First-principles data

Si(100)-(2×1), with one Cl on each dimer atom versus amorphous HfO2 with 6.7 OH per nm², initial uptake of MoO2Cl2 after the inhibitor butanethiol (100 Pa; a full layer wherever it stays), precursor at 10 Pa
functional: transition-state theory on r²SCAN+rVV10 (no better than guessing on published processes)
remark: this method missed its lab check on sticking probabilities; first steps on ideal surfaces, not a film's selectivity; one patch of a glass that a learned potential made; the limits are for a further step that takes 1 s or no time; this approach missed its lab check on selectivity
lower limit of log₁₀[r<sub>uptake</sub>(Cl-terminated Si)/r<sub>uptake</sub>(HfO<sub>2</sub>)] at 250 °C: -14.1
upper bound on log10 of the ratio of the uptake rate on Cl-terminated Si to that on HfO<sub>2</sub> at 250 °C: -4.0